Calculated properties

Q: What does PBE give for cubic ErNi4Hg (F-43m)?
A: The average volume per atom is 14 Å3/atom.

Q: What does r2SCAN give for orthorhombic Au4Zn (Imma)?
A: The E_f is 0.1 eV atom⁻¹.

Task: estimate the AFQMC on the volume (against r2SCAN) result for rhombohedral GaAlO3 (R-3).
Answer: relative AFQMC correction to the equilibrium volume 0.6 %

Task: estimate the r2SCAN result for orthorhombic ScRu2Si2 (Pbcm).
Answer: average volume per atom 15 Å3/atom

Task: estimate the r2SCAN result for orthorhombic KAuS2 (Cmcm).
Answer: magnetic moment per atom 0.0 Bohr magnetons per atom

Task: estimate the r2SCAN+rVV10 result for monoclinic NaPd2AlO6 (Cm).
Answer: calculated Eg 2.3 eV

Q: What does r2SCAN+rVV10 give for tetragonal KCoO2 (P4/nmm)?
A: The magnetic moment per atom is 0.0 Bohr magnetons per atom.

Q: What does r2SCAN give for tetragonal La2W3Mo2N9 (P4/mmm)?
A: The E_f is -0.9 eV atom⁻¹.

Q: What does HSEsol give for rhombohedral Tl3SbTe3 (R3m)?
A: The magnetic moment per atom is 0.0 Bohr magnetons per atom.

Task: estimate the r2SCAN result for orthorhombic LuY2Rh3Pb3 (Amm2).
Answer: magnetic moment per atom 0.0 Bohr magnetons per atom

Q: What does r2SCAN give for tetragonal BaWO4 (I41/amd)?
A: The modulus of rigidity (G) is 13.7 GPa and the elastic modulus is 38 GPa.

Task: estimate the r2SCAN+U result for rhombohedral NiMn3Fe4O12 (R32).
Answer: maximum on-site magnetic moment 3.92 Bohr magnetons, saturation magnetization 0.00 T and magnetic energy difference ΔE = E_other − EFM (lowest-energy other order) -113 meV per magnetic atom

Task: estimate the HSE06 result for cubic K2LiCoH6 (Fm-3m).
Answer: average volume per atom 11 Å3/atom

Task: estimate the r2SCAN result for orthorhombic CsCrVF6 (Imma).
Answer: average volume per atom 16 Å3/atom

Task: estimate the PBE result for HfRe2 (P63/mmc).
Answer: modulus of rigidity (G) 75.2 GPa and elastic modulus 206 GPa

Task: estimate the r2SCAN+rVV10 result for monoclinic RbCuBr2Cl3 (C2/c).
Answer: magnetic moment per atom 0.0 Bohr magnetons per atom